a-GaZnO (Ga:Zn = 1:1), O atom (bonded to 1 Ga and 2 Zn; 3.17 Å from the defect) at interstitial H (charge +1; as a hydroxyl; nearest metals Ga at 2.4 Å, Zn at 2.4 Å, Ga at 3.0 Å, Zn at 3.1 Å and Zn at 3.5 Å) / r²SCAN (remark: such values missed their lab check; a learned potential made the glass) / ¹⁷O quadrupolar coupling constant C_Q: 4.39 MHz / EFG tensor asymmetry: 0.69
ReF₆ + SiH₂I₂ → ReF₅I + SiH₂FI ligand-exchange transition state in the gas phase, doublet pathway / ωB97X-D3(BJ) / length of the developing silicon–fluorine bond: 1.79 Å / Mayer's bond order for the nascent silicon-fluorine bond: 0.62
TS2 for the aqueous H₂O₂ oxidation of the Si-Si bond in the SiF₃-SiH₂SiH₃ silicon cluster, 3 further explicit waters, etchant at 1 mol/L, multistep oxidation; at this point: H transfer / ωB97M-V/SMD//B3LYP-D4 / WBI(Si–Si_leaving): 0.90 / intrinsic atomic orbital partial charge on the central silicon atom: 1.65 e / intrinsic atomic orbital (IAO) charge of the departing silicon: 0.12 e
amorphous In-Ga-Zn oxide (In:Ga:Zn = 5:1:6), mean spectrum of 56 random O atoms, defect-free, 1 eV broadening, energy scale calibrated to ZnO's measured peak / r2SCAN with a full core hole (remark: not checked against measurements; a learned potential made the glass) / absolute height of the 1st of 2 peaks in the oxygen K-edge absorption spectrum: 0.91 Mb / maximum cross-section σ_max of O K-edge absorption peak 2 of 2: 0.74 Mb
(111) superlattice composed of the perovskites BaTiO₃ and BaSnO₃, 1:1 cation layers per repeat, no external stress / GGA-PBEsol (remark: not checked against measurements) / excess energy over a mechanical mixture of 0.5 perovskite BaTiO₃ and 0.5 perovskite BaSnO₃: -34.4 meV per formula unit
wurtzite GaN (space group P63mc), As on N's site next to Mn on Ga's site, charge -1, spin 5/2, about C3v symmetry, nucleus: Ga with 4 N at 1.95 to 1.96 Å, 4.64 Å from the atom with the most spin / r2SCAN on HSE06 geometries (remark: the isotropic part lacks core polarization; in a test radical the isotropic part was over 25% off the all-electron value) / isotropic hyperfine parameter a(⁶⁹Ga): 24.9 MHz / b(⁶⁹Ga) (axial hf term, A∥ = a + 2b): 1.06 MHz
amorphous In-Ga-Zn-O (In:Ga:Zn = 2:3:1), Ga atom (bonded to 5 O at 1.82 to 2.12 Å), quenched, defect-free, sample ID 5 / LAK on r2SCAN geometries (remark: such values missed their lab check; a learned potential made the glass) / C_Q(⁷¹Ga): -14.2 MHz
AlN, Au_{Al}, charge 0, spin 1, about C1 symmetry, nucleus: N with 3 Al at 1.86 to 1.89 Å and 1 Au at 2.18 Å, 2.18 Å from the atom with the most spin / HSE / a_iso(¹⁴N): 11.4 MHz / ¹⁴N anisotropic hyperfine constant b (A∥ = a + 2b): 9.85 MHz / ¹⁴N nuclear quadrupole coupling constant: 4.20 MHz / asymmetry parameter of the electric-field-gradient (EFG) tensor: 0.11 / ∫(ρ↑ − ρ↓) dV over the atom's Voronoi cell: 0.408 electrons / atomic s spin population ρs (PAW sphere): 0.013 electrons
gaseous triaz, name: the neutral radical of the 1,3-diisopropyltriazenido ligand / G0W0@ωB97X-D3(BJ)//ωB97X-D3(BJ) (remark: not checked against measurements) / ionization energy of occupied level 7, counted from the highest, degenerate levels grouped: 12.5 eV / ionization energy of occupied level 8, counted from the highest, degenerate levels grouped: 12.7 eV / ionization energy of occupied level 9, counted from the highest, degenerate levels grouped: 13.6 eV / ionization energy of occupied level 10, counted from the highest, degenerate levels grouped: 13.9 eV / ionization energy of occupied level 11, counted from the highest, degenerate levels grouped: 13.9 eV / ionization energy of occupied level 12, counted from the highest, degenerate levels grouped: 14.6 eV
F-terminated Si(100)-(2×1) (one F per dimer atom), one impact of a neutral 25 eV F atom, at the instant of maximum force on the projectile, normal incidence onto a 0 K slab, aimed 0.1 Å from the highest Si, flight line 0.59 Å from F (1.5 Å above the top) and 0.10 Å from Si (at the top) / r2SCAN molecular dynamics (remark: one trajectory, not a mean) / force felt by the impacting particle: 29.7 eV/Å / distance between the projectile and the nearest F atom: 1.26 Å / projectile depth below the topmost host atom (negative if above): -2.00 Å / projectile kinetic energy: 9.65 eV
CoSi (space group P2₁3, No. 198), B20 structure, loaded in tension along [100] under uniaxial stress / r²SCAN / lateral strain ε_lat parallel to [010] at 30% axial extension: -3.9 %
a-Al₂O₃ on a-InGaZnO₄, O vacancy with added S (charge 0; 0.3 Å into the amorphous Al2O3 from the interface; nearest its centre are S at 0.0 Å, Al at 2.2 Å and Al at 2.4 Å) in a stack / PBEsol on HSE06 geometries (remark: atoms' shifts narrowly missed their lab check; one small model of the interface; includes a wider rearrangement of the stack) / defect-induced O 1s BE shift in the initial-state approximation (one atom, 3.3 Å from the defect center): 0.10 eV / defect-induced O 1s BE shift in the initial-state approximation (one atom, 3.4 Å from the defect center): -0.09 eV / defect-induced Al 2p BE shift in the initial-state approximation (one atom, 3.6 Å from the defect center): -0.28 eV / defect-induced O 1s BE shift in the initial-state approximation (one atom, 3.7 Å from the defect center): -0.99 eV
cubic La2O3 (space group Ia-3), interstitial Ag / r2SCAN with HSE06 band edges (remark: a further charge may be stable; a lower state may be missing; the carriers may be the host's own) / highest stable defect charge state: 3 e / lower end of the stable charge-state range: -1 e
a-InZnO (In:Zn = 1:3), O atom (of a hydroxyl; neighbours Zn at 1.99 Å (which has 4 O), Zn at 1.99 Å (4 O), Zn at 1.99 Å (4 O); H at 1.033 Å; 1.03 Å from the defect) at interstitial H (charge +1; as a hydroxyl; nearest metals Zn at 2.4 Å, Zn at 2.4 Å, Zn at 2.5 Å, Zn at 2.5 Å and In at 3.0 Å) / LAK on r2SCAN geometries (remark: such values missed their lab check; a learned potential made the glass; includes a lasting rearrangement of the glass; the sign means little, as η is near 1) / ¹⁷O quadrupolar coupling constant C_Q: -2.60 MHz / EFG tensor asymmetry: 0.96
alpha-Al₂O₃ (space group R-3c, No. 167), C_{O}-Hᵢ complex, total spin moment of 0 μB in the +3 charge state and 1 μB in the +2 charge state, with a metastable structure in the +2 charge state / HISS (remark: it has rearranged away from the named sites; one charge is never the lowest (negative U)) / configuration-coordinate difference ΔQ between the q = +3 and q = +2 equilibrium geometries: 3.52 amu^½ Å / largest single-atom relaxation between charge states +3 and +2: 0.66 Å
single Sb atom adsorbed on monolayer 1T-PtSe₂ / rev-vdW-DF2 (remark: the same calculation in r2SCAN+rVV10 missed its lab check on barriers) / minimum activation energy for surface diffusion by hopping: 0.603 eV